DFT results

Calculations on PtMn8 (space group I4/mmm) with r²SCAN yield a D(E) averaged from about 0.2 eV below to about 0.2 eV above EF of 1.187 states/eV per atom.
Calculations on C14H12N2O4 (space group P-1) with PBEsol+D3(BJ) (remark: doubtful) yield an average electron effective mass of 3.01 mₑ.
With PBEsol+D3(BJ), we obtain for KGaSnS4 (space group I-4) an atomic volume of 26 Å^3/atom.
With r²SCAN, we obtain for Sc3In3Sb2S4 (space group P-1) a theoretical density of 4.804 g/cm3, a mean nearest-neighbor separation of 2.640 Å, a cell parameter a of 6.702 Å, a cell parameter along the b axis of 6.921 Å, a lattice parameter c of 7.315 Å and an average distance from the S site to its 6 nearest neighbors of 2.900 Å.
Calculations on C16H4F6P2Se2 (space group P-1) (at 3 gigapascals) with rVV10 yield a mh* (harmonic average over directions) of 1.692 mₑ.
Calculations on Ta3Ti3In2 (space group I4mm) with MACE-MPA-0 (machine-learned potential) (remark: without LO-TO splitting) yield a maximum zone-center phonon frequency (no LO-TO splitting) of 214 cm⁻¹.
With PET-OMat-S (machine-learned potential), we obtain for Pd2AuAgSn4 (space group P-3m1) (+1.5% [0001] uniaxial strain, lateral dimensions fixed) a strain energy of 1.702 meV per atom and a longitudinal stress in uniaxial tension (+) or compression (−) of 1.569 GPa.
Calculations on tetrafluorogermane (GeF4) (space group I-43m) (at 3 gigapascals) with HSE06+BSE yield a lowest direct exciton binding energy of 2.827 eV, a first bright exciton energy EX of 5.880 eV, a photon energy at which the absorption coefficient reaches 10 μm⁻¹ of 5.662 eV, a reflectance (589 nm) of 3.797 % and a refractive index at 589 nm of 1.484.
With PET-MAD-S 1.6 (machine-learned potential), we obtain for SrMoS3 (space group Pm-3m) a polycrystalline longitudinal sound velocity of 5.287 km/s, a transverse acoustic velocity vT in polycrystalline form of 2.446 km/s and a Debye temperature ΘD from the average sound velocity of 295.9 K.
Calculations on C16H14IN3Se2 (space group P1) with r2SCAN+rVV10 yield an atomic volume of 12 Å^3/atom.
Calculations on α′-Ag3In (space group Pm-3m) (-1.2% uniaxial strain parallel to [110]) with SCAN yield a D(E) averaged from about 0.2 eV below to about 0.2 eV above EF of 0.283 states/eV per atom and an average Fermi velocity of 12.81 10⁵ m/s.
Calculations on BaCo2Si (space group P6_3/mmc) with r²SCAN yield a magnetic moment per atom of 0.8 Bohr magnetons per atom.
Calculations on C3H20N4S10 (space group Fmm2) with LDA yield a calculated bandgap energy of 1.4 eV.
Calculations on PbZn2SeTe2 (space group P3m1) with mBJ yield a calculated bandgap energy of 1.2 eV.
With HSE06+BSE, we obtain for CClP (space group I4mm) (at 1.5 gigapascals) a lowest direct exciton binding energy of 2.332 eV and a first bright exciton energy EX of 3.550 eV.
With HSE06+D3, we obtain for Bi2OS2 (space group P4/nmm) an atomic volume of 22 Å^3/atom.
Calculations on CsK2InBr4 (space group I4/mmm) (at 1 gigapascals) with HSE06 yield a calculated direct band gap of 3.265 eV and a mh* (harmonic average over directions) of 0.438 mₑ.
Calculations on Hf3Ge2 (space group P4/mbm) with HSEsol+SOC yield a D(E) averaged from about 0.2 eV below to about 0.2 eV above EF of 0.497 states/eV per atom.
Calculations on PtZn2Ge (space group P6_3/mmc) with r²SCAN yield an atomic volume of 16 Å^3/atom.
Calculations on SrPbGe2O6 (space group Fm-3m) (-0.75% uniaxial strain parallel to [111]) with vdW-DF3-opt2 yield a strain energy of 0.731 meV per atom and a longitudinal stress in uniaxial tension (+) or compression (−) of -2.569 GPa.
Calculations on CAl4I6O (space group R3m) with SevenNet-0+D3(BJ) (machine-learned potential) (remark: without LO-TO splitting) yield a maximum zone-center phonon frequency (no LO-TO splitting) of 2075 cm⁻¹.
Calculations on Cu2CdIn2Se5 (space group Cm) (under biaxial strain of -1.6% in the (001) plane) with r²SCAN yield a cell parameter a of 21.30 Å, a cell parameter along the b axis of 4.095 Å, a lattice parameter c of 5.974 Å, a theoretical density of 5.719 g/cm3, a mean nearest-neighbor separation of 2.466 Å and a shortest center-to-vertex distance in the In coordination polyhedron of 2.578 Å.
Calculations on perovskite yttrium orthoscandate (-2% uniaxial strain parallel to [001]) with r²SCAN yield a distance from scandium to the furthest atom in its first coordination sphere of 2.137 Å and an avg. transverse strain εT of 0.622 %.
Calculations on Co5Cu7 (space group Cmmm) with SevenNet-l3i5 (machine-learned potential) yield a formation energy from the elements of 0.1 eV per atom.
Calculations on Y4Au4SiGe3 (space group Cm) (+1.2% biaxial strain in the (010) plane) with HISS yield a D(E) averaged from about 0.4 eV below to about 0.4 eV above EF of 0.320 states/eV per atom.
Calculations on Pb3Hg5Te8 (space group P3m1) with PBEsol yield an atomic volume of 38 Å^3/atom.
With optB86b-vdW, we obtain for TiAl2 (space group P6422) a calculated bandgap energy of 0.0 eV.
Calculations on Ta2Mn (space group I4/mmm) with HSE06 (remark: without LO-TO splitting) yield a maximum zone-center phonon frequency (no LO-TO splitting) of 282 cm⁻¹.
Calculations on Ca3GeO5 (space group P-43m) with PBEsol yield an elastic modulus C44 of 46.43 GPa, a Poisson's ratio from the Hill-averaged bulk and shear moduli of 0.361, a polycrystalline longitudinal sound velocity of 6.402 km/s, a transverse acoustic velocity vT in polycrystalline form of 2.987 km/s and a Debye temperature ΘD from the average sound velocity of 413.3 K.
With PBEsol, we obtain for Mg2Hg3Te5 (space group I-4m2) a theoretical density of 6.272 g/cm3, a mean nearest-neighbor separation of 2.800 Å, a cell parameter a of 4.614 Å, a lattice parameter c of 32.05 Å and an average distance from the Mg site to its 4 nearest neighbors of 2.787 Å.
With r2SCAN+rVV10, we obtain for C2H6Cl5TaSe (space group Cmc2_1) (remark: doubtful) an average electron effective mass of 4.68 mₑ.
Calculations on Ta4Ir5Bi5 (space group I-4) with revM11 yield a calculated direct band gap of 5.747 eV.